First-principles data

triclinic Fr2LiNbS4 (#2)
functional: r2SCAN+rVV10
magnitude of CQ(Nb): 19.0 MHz
highest Nb NQR frequency: 3.04 MHz

tetragonal Pd4Ag3Sb (#139)
functional: r²SCAN
magnitude of CQ(Sb): 63.9 MHz
highest Sb NQR frequency: 19.2 MHz

cubic Ba4Cu6F19 (#197)
functional: r2SCAN+U
magnitude of CQ(Cu): 115 MHz
highest Cu NQR frequency: 58.2 MHz

orthorhombic Y3MgAgAu2Al2 (#38)
functional: r²SCAN
magnitude of CQ(Al): 2.95 MHz
highest Al NQR frequency: 0.879 MHz

triclinic C10H14CoN8O2 (#2)
functional: r2SCAN+rVV10
magnitude of CQ(O): 7.08 MHz
highest O NQR frequency: 1.96 MHz

hexagonal Mg2CuAl3 (#194)
functional: r²SCAN
magnitude of CQ(Cu): 8.04 MHz
highest Cu NQR frequency: 4.02 MHz
electric field gradient Vzz at Al: 0.82 ×10²¹ V/m²
ηQ(Al): 0.09
magnitude of CQ(Al): 2.89 MHz
highest Al NQR frequency: 0.866 MHz

orthorhombic Sr2La2O5 (#64)
functional: r²SCAN
magnitude of CQ(La): 22.5 MHz
highest La NQR frequency: 4.83 MHz

monoclinic TlYGeS4 (#11)
functional: r2SCAN+rVV10
magnitude of CQ(Ge): 13.2 MHz
highest Ge NQR frequency: 2.20 MHz

Sr2Pt4Ge3Sb (P-4m2)
functional: r²SCAN
magnitude of CQ(Sb): 218 MHz
highest Sb NQR frequency: 65.3 MHz

orthorhombic CuZn2 (#63)
functional: r²SCAN
magnitude of CQ(Zn): 1.46 MHz
highest Zn NQR frequency: 0.406 MHz

La2MgSb2 (P4/mbm)
functional: r2SCAN+rVV10
magnitude of CQ(Mg): 2.57 MHz
highest Mg NQR frequency: 0.772 MHz
electric field gradient Vzz at Sb: 13.4 ×10²¹ V/m²
ηQ(Sb): 0.03
magnitude of CQ(Sb): 176 MHz
highest Sb NQR frequency: 52.7 MHz

NaZn(BH4)3 (P21/c)
functional: r²SCAN
magnitude of CQ(Zn): 21.1 MHz
highest Zn NQR frequency: 6.19 MHz